At the DFT-r2SCAN level, Rb3AgMg4Sb4 (rubidium silver magnesium antimonide) (space group No. 107) (remark: doubtful: the gap is so narrow that the bands may be inverted) shows a hole conductivity effective mass (directional harmonic mean) of 0.311 m_e.
At the DFT (LDA) level, InAsS4 (space group No. 82) (remark: doubtful) shows a hole conductivity effective mass (directional harmonic mean) of 0.450 m_e.
At the DFT-PBEsol level, Cs2MgPbCl6 (space group Fm-3m) shows a hole conductivity effective mass (directional harmonic mean) of 1.431 m_e, a G_H of 13.61 GPa, a polycrystalline Young's modulus (Hill) of 35.47 GPa, a second-order elastic constant C11 of 60.62 GPa and a second-order elastic constant C12 of 14.73 GPa.
According to DFT-r2SCAN, GaAl2P2As (space group No. 119) has a hole conductivity effective mass (directional harmonic mean) of 0.283 m_e.